Within r²SCAN-D4/SMD//B3LYP-D4, the two-HF pathway for Si–N cleavage of the silicon nitride model cluster Si(NH2)2(OH)-NHSiH3 in water (with 3 extra water molecules treated explicitly, 1 mol L⁻¹ preassembled etchant, via an associative pathway) (remark: this method missed its lab check; in ωB97M-V/SMD it lies below a neighboring minimum, so is no barrier from that side) is found to have a fourth transition-state free energy with respect to infinitely separated reactants (hydrogen transfer, 25 °C) of -80.8 kJ/mol. Within r²SCAN on HSE06 geometries, Al on Si's site next to N on O's site in α-quartz SiO2 (P3221) (charge 0, spin 1, about C1 symmetry, nucleus: Al with 3 O at 1.69 to 1.70 Å and 1 N at 1.93 Å, part of the defect, 1.93 Å from the atom with the most spin) is found to have a ²⁷Al C_Q of 15.4 MHz and an atomic spin population (Voronoi partitioning) of -0.008 electrons. Within PBEsol + transition-state theory with r²SCAN vibrations, Al2La (Fd-3m) (stoichiometric composition) (remark: the same calculation in r2SCAN missed its lab check on diffusion in compounds; a lower path may exist) is found to have an activation energy for net-transport (non-tracer) diffusion of whole formula units at 300 °C of 2.22 eV, a log10[D_f.u. (cm² s⁻¹)] for net mass transport of complete formula units, not tracer diffusion, at 100 °C of -33.0, a log10[D_f.u. (cm² s⁻¹)] for net mass transport of complete formula units, not tracer diffusion, at 300 °C of -22.3 and a log10[D_f.u. (cm² s⁻¹)] for net mass transport of complete formula units, not tracer diffusion, at 400 °C of -19.5. the reaction Rh(EtCp)(chd)* + O* → Rh(chd)* + cyclo[C(CH2CH3)(O)CHCHCHCH]* on Rh(211) (chd: 1,3-cyclohexadiene) was studied in optB88-vdW//rev-vdW-DF2 (remark: this method puts whole depositions too far uphill), where its energy of reaction with all species adsorbed separately equals -0.68 eV.